{"formula": "Si11As4", "sg": "F-43m, #216", "case": "wavelength: 850, thickness: 600, diameter: 5, bias: 1.2, gap: G0W0, bands: hse06", "xc": "G0W0@r²SCAN, with r²SCAN's spin-orbit correction", "calculated bandgap of the photodiode absorber [eV]": 1.17}
{"formula": "ilmenite CdSnO3", "sg": "R-3", "case": "wavelength: 355, thickness: 2000, diameter: 80, bias: 5, gap: HSE06, bands: semilocal", "xc": "HSE06, with r²SCAN's spin-orbit correction", "calculated bandgap of the photodiode absorber [eV]": 2.96}
{"formula": "PbCaSr2Se4", "sg": "P4/mmm, #123", "case": "wavelength: 980, thickness: 1000, diameter: 20, bias: 1, gap: HSE06, bands: hse06", "xc": "HSE06, with r²SCAN's spin-orbit correction", "calculated bandgap of the photodiode absorber [eV]": 0.58}
{"formula": "HgCdC2O6", "sg": "R-3, #148", "case": "wavelength: 248, thickness: 2000, diameter: 50, bias: 3, gap: HSE06, bands: semilocal", "xc": "HSE06, with r²SCAN's spin-orbit correction", "calculated bandgap of the photodiode absorber [eV]": 3.33}
{"formula": "AlMg2CuTe4", "sg": "I-42m, #121", "case": "wavelength: 355, thickness: 2000, diameter: 80, bias: 5, gap: HSE06, bands: semilocal", "xc": "HSE06, with r²SCAN's spin-orbit correction", "calculated bandgap of the photodiode absorber [eV]": 2.40}
{"formula": "rock-salt calcium oxide", "sg": "Fm-3m, #225", "case": "wavelength: 193, thickness: 2000, diameter: 50, bias: 3, gap: HSE06, bands: semilocal", "xc": "HSE06, without spin-orbit coupling", "calculated bandgap of the photodiode absorber [eV]": 5.31}
{"formula": "Sn3PbO8", "sg": "P2, #3", "case": "wavelength: 355, thickness: 2000, diameter: 50, bias: 3, gap: HSE06, bands: semilocal", "xc": "HSE06, with r²SCAN's spin-orbit correction", "calculated bandgap of the photodiode absorber [eV]": 2.27}
{"formula": "As2O5 (arsenic pentoxide)", "sg": "C2/c, #15", "case": "wavelength: 213, thickness: 1000, diameter: 30, bias: 2, gap: HSE06, bands: semilocal", "xc": "HSE06, with r²SCAN's spin-orbit correction", "calculated bandgap of the photodiode absorber [eV]": 3.94}
{"formula": "orthorhombic perovskite lanthanum indate", "case": "wavelength: 193, thickness: 2000, diameter: 80, bias: 5, gap: HSE06, bands: semilocal", "xc": "HSE06, with r²SCAN's spin-orbit correction", "calculated bandgap of the photodiode absorber [eV]": 4.34}
{"formula": "CuBS2", "sg": "Cc", "xc": "HSE06, without spin-orbit coupling", "calculated bandgap of the photodiode absorber [eV]": 1.26}
{"formula": "BaCaInSbO6", "sg": "P21", "case": "wavelength: 266, thickness: 1200, diameter: 40, bias: 3, gap: HSE06, bands: semilocal", "xc": "HSE06, with r²SCAN's spin-orbit correction", "calculated bandgap of the photodiode absorber [eV]": 3.44}
{"formula": "Ge3Si", "sg": "P3m1, #156", "case": "wavelength: 940, thickness: 600, diameter: 5, bias: 1.2, gap: HSE06, bands: hse06", "xc": "HSE06, with r²SCAN's spin-orbit correction", "calculated bandgap of the photodiode absorber [eV]": 0.57}